First-principles data

crystal	symmetry	case	theory	remark	mean electron effective mass [m_e]
SnZnS2	P-6m2	-	rVV10	-	0.63
Sr2ZrTiO6	I4/m	uniaxial strain ε = -2.25% along [110]	rev-vdW-DF2	-	0.78
Mg2GeSnO6	Cc	+1% biaxial strain in the (100) plane	r2SCAN	-	0.39
SnMgGe2N4	Cm	-	r2SCAN	-	0.61
zinc germanium nitride	R-3m	-	optB88-vdW	-	0.51
cadmium chromium sulfide thiospinel	-	-	r2SCAN	-	0.30
SnSiGeO6	P1	-	r2SCAN	-	0.48
stannite CuZn2GaS4	-	uniaxial strain ε = +1% along [001]	PBE+D3(BJ)	-	0.16
CsYOS	Pmm2	-	PW91	-	0.45
LaBiAl2O6	I-42m	-	AM05	-	0.30
B3N2P	Amm2	-	r2SCAN+D3(BJ)	-	0.27
2H-WSe2	P63/mmc	+1.5% biaxial strain in the (0001) plane	rev-vdW-DF2	-	0.52
ScAlN2	R-3m	-	PW91	-	0.38
Mg2CdSn5O8	Pm	-	r2SCAN	doubtful: the gap is so narrow that the bands may be inverted	0.47
Al7As4Sb3	R3m	-4.5% biaxial strain in the (0001) plane, other dimensions held	PBE	doubtful: the gap is so narrow that the bands may be inverted	0.31
Sn2BiTaO6	Pmm2	-	LDA	-	0.54
Zn2SSe	P3m1	-	MS2	-	0.15
calcium chloride	-	2D slab	LDA	-	0.93
Pb3AsPO8	R3m	at 8 GPa	vdW-DF-C09	-	0.56
KAgN2O4	Cm	-	PBE+D3(BJ)	doubtful	5.71
GaAl3As4	Cm	+1.5% [001]/[010] shear strain	revPBE+D3(BJ)	-	0.14
Zn8S5Se3	P3m1	-	vdW-DF-cx	-	0.15
SrGa2TiO6	R32	with the lattice vectors of SrAl2TiO6	LAK	-	1.16
LaLuO3	P3m1	-	LDA	-	1.14